DFT results

Task: estimate the harmonic transition-state theory on r2SCAN+rVV10//rev-vdW-DF2 result for the reaction Rh(C2H4)(Cp)* → Rh(C2H4)* + (Cp)* on Si-terminated MnP-type RhSi(011) (axes b < a < c) (remark: the same calculation in rev-vdW-DF2 missed its lab check on barriers; the barrier may be far too high, as the path may not begin at the reactant's lowest pose; DFT didn't follow the whole path).
Answer: log10 of the forward rate constant in s⁻¹ at 200 °C 6.0, log10 of the forward rate constant in s⁻¹ at 300 °C 7.2, log10 of the forward rate constant in s⁻¹ at 400 °C 8.0 and log10 of the site-normalized backward rate constant in s⁻¹ at unit coverages, 300 °C 7.4

Task: estimate the harmonic transition-state theory on optB88-vdW//rev-vdW-DF2 result for CH3CHOH* → CH2CHOH* + H* on W(110) (remark: the same calculation in rev-vdW-DF2 missed its lab check on barriers).
Answer: log10 of the forward rate constant in s⁻¹ at 200 °C 9.0, log10 of the forward rate constant in s⁻¹ at 300 °C 9.7, log10 of the forward rate constant in s⁻¹ at 400 °C 10.1 and log10 of the site-normalized backward rate constant in s⁻¹ at unit coverages, 300 °C 4.3